Simulation summary

DFT (r2SCAN) gives MoNiP2 (P63/mmc) an average QTAIM charge of Mo of 0.91 e, an average QTAIM charge of Ni of 0.20 e and an average QTAIM charge of P of -0.56 e.
DFT (r2SCAN) predicts that TiPdSn (P63/mmc) has an average QTAIM charge of Ti of 1.23 e, an average QTAIM charge of Pd of -1.08 e and an average QTAIM charge of Sn of -0.14 e.
DFT (r2SCAN) predicts that Ag8Au2Ga (C2/m) has an average QTAIM charge of Ag of 0.04 e, an average QTAIM charge of Au of -0.31 e and an average QTAIM charge of Ga of 0.28 e.
r²SCAN+U predicts that K2NaUCl6 (P21/c) has an average QTAIM charge of K of 0.88 e, an average QTAIM charge of Na of 0.89 e, an average QTAIM charge of U of 2.12 e and an average QTAIM charge of Cl of -0.79 e.
DFT (r2SCAN) gives Zr2PdPt (Pmn21) an average QTAIM charge of Zr of 1.70 e, an average QTAIM charge of Pd of -1.41 e and an average QTAIM charge of Pt of -1.98 e.
r²SCAN+rVV10 predicts that C14H12BrF3O2 (P21) has an average QTAIM charge of C of 0.27 e, an average QTAIM charge of H of 0.06 e, an average QTAIM charge of O of -1.19 e, an average QTAIM charge of Br of -0.08 e and an average QTAIM charge of F of -0.67 e.
DFT (r2SCAN) predicts that TbRuGa3 (Pm-3m) has an average QTAIM charge of Tb of 1.48 e, an average QTAIM charge of Ru of -0.97 e and an average QTAIM charge of Ga of -0.17 e.
DFT (r2SCAN) gives La2Pt4AgAl3 (P-4m2) an average QTAIM charge of La of 1.65 e, an average QTAIM charge of Pt of -2.06 e, an average QTAIM charge of Ag of -0.26 e and an average QTAIM charge of Al of 1.73 e.
DFT (r2SCAN) gives HfZr2Ni3PdAs4 (Pm) an average QTAIM charge of Hf of 1.67 e, an average QTAIM charge of Zr of 1.63 e, an average QTAIM charge of Ni of -0.21 e, an average QTAIM charge of Pd of -0.44 e and an average QTAIM charge of As of -0.97 e.
DFT (r2SCAN) predicts that K14Cd9Tl21 (P-62m) has an average QTAIM charge of K of 0.74 e, an average QTAIM charge of Cd of -0.10 e and an average QTAIM charge of Tl of -0.45 e.
r²SCAN+rVV10 gives AuCH5SBr3 (P1) an average QTAIM charge of Au of 0.39 e, an average QTAIM charge of C of -0.17 e, an average QTAIM charge of H of 0.12 e, an average QTAIM charge of S of 0.32 e and an average QTAIM charge of Br of -0.38 e.
DFT (r2SCAN) predicts that α-Na2MgPb has an average QTAIM charge of Na of 0.77 e, an average QTAIM charge of Mg of 1.23 e and an average QTAIM charge of Pb of -2.77 e.